Task: estimate the r2SCAN result for the calcium tungstate(11-1) surface (P2/c, no. 13) (O termination above O and O).
Answer: filled surface states above valence top 0.25 eV and tensile surface stress averaged over directions 1.1 N/m